amorphous HfO₂ surface bearing 6.7 OH groups per nm², reaction O-H* + HfCp2Me2 → O-Hf(C5H5)2Me* + CH4 (HfCp2Me2 = bis(cyclopentadienyl)dimethylhafnium) at a full inhibitor layer of acetylacetone (enol) (bound by Hacac + OH* → C5H7O2* + H2O; 3.3 per nm²), less one molecule per cell,, simulation cell cross-section 1.19 nm² | r2SCAN+rVV10 (remark: a spectator ligand has slipped on or left its metal; an unconfirmed saddle; one patch of a glass that a learned potential made) | qB(reacting O, TS) from Bader charge analysis: -1.32 e | qB(reacting H, TS) from Bader charge analysis: 0.52 e | qB(reacting Hf, TS) from Bader charge analysis: 2.31 e | qB(reacting C, TS) from Bader charge analysis: -0.50 e
O in place of one Al atom 4.0 Å below the Al-terminated Al3Ta(110) surface, O relaxes off the site | r2SCAN+rVV10 on rescaled rev-vdW-DF2 geometries (remark: the same calculation in rev-vdW-DF2 missed its lab check on pure metals) | ΔE for host + H₂O(g) → host with O replacing one Al + H₂(g) + Al(s): 2.30 eV
tetragonal zirconium trialuminide, D0₂₃ structure | RPBE (remark: not checked against measurements) | λe-ph: 0.180 | electron–phonon transport coupling parameter λtr for current along a: 0.186 | λtr along the c axis: 0.195 | ωln (log-averaged phonon frequency): 24.9 meV
Si₃₆O₇₅H₆ model of amorphous SiO₂ with a 1:6 OH-to-Si ratio, one CO molecule, at rest in the deepest energy well of a single cell, centered 2.81 Å from the closest atom of the undisturbed matrix, with a closest contact of 2.15 Å between C and H | r2SCAN+rVV10 (remark: the glass is a bond-switching model) | overall charge on the molecule by Bader partitioning: 0.01 e | intramolecular bond length: 1.133 Å | largest single-atom displacement of the glass network: 0.82 Å | glass strain energy: 0.05 eV
single Mo adatom on Cu(111) with Bi in a quarter of its top layer | transition-state theory on PBEsol with r2SCAN+rVV10's prefactor (remark: not checked against measurements; the adatom is metastable, as it's lower once it enters or rearranges the surface; functionals disagree on its spin; the added element's arrangement is assumed; the prefactor is assumed, and may be tenfold off) | surface exchange rate per path for the adatom at 25 °C: 0.00080 s⁻¹ | surface exchange rate per path for the adatom at 100 °C: 1.0 s⁻¹ | surface exchange rate per path for the adatom at 250 °C: 3500 s⁻¹ | surface exchange rate per path for the adatom at 400 °C: 320000 s⁻¹
gas-phase protolysis Mo(CH2CHCH2)Cp(CO)2 + N2H4 → Mo(NH2NH)Cp(CO)2 + CH3CHCH2 | ωB97X-D3(BJ) | molar reaction entropy ΔrS at T = 298 K and p = 1 bar: 21.2 J/(mol K) | change in zero-point energy on reaction: -2.6 kJ mol⁻¹
glassy Si₂N₂O, one N2 molecule, at one cell's bottleneck, in a ring of 6 Si, 5 N and 1 O atoms, centred 1.88 Å from the nearest atom of the undisturbed glass, closest contact N to O 2.18 Å, at the transition state | r2SCAN+rVV10 (remark: a learned potential made the glass; for the intact gas, which may also react with the glass) | harmonic vibrational frequency of the guest's highest mode with the glass atoms frozen: 2310 cm-1 | ω_harm of the guest (2nd highest mode, fixed host): 490 cm-1 | 3rd highest harmonic frequency of the guest (host atoms fixed): 440 cm-1 | guest harm. vib. freq. (4th highest, glass fixed): 240 cm-1 | guest harm. vib. freq. (5th highest, glass fixed): 180 cm-1
aluminum nitride, complex formed by a substitutional scandium impurity at the aluminum site and hydrogen in an interstitial position (Sc_Al–Hᵢ), charge +1, Cs symmetry, local vibrational mode: the 2nd highest of 3, a bend or wag of H across its bond to N | PBEsol at r2SCAN's lattice | harmonic wavenumber ν̃: 975 cm-1